Compound; System; Method; Remark; S-H bond distance [Å]; Shortest S–O bond length to the adsorbate [Å]; Longest S–O(ads) bond length [Å]
zinc-blende ZnS(110) with one H2S per outermost Zn, two thirds intact and one third as SH + H; "surface S atom (bonded to H, and to 2 O of the adsorbate; 0.9 Å above the adsorbate-free surface's top heavy atom) beside reacted O3 (split into HO2 (with H from the slab, on S) and HOS (with SH from the slab, on Zn)), adsorption density 0.82 nm⁻²"; r2SCAN+rVV10; "the surface is metastable, as it has a lower form; other products may be lower"; 1.38; 1.50; 1.60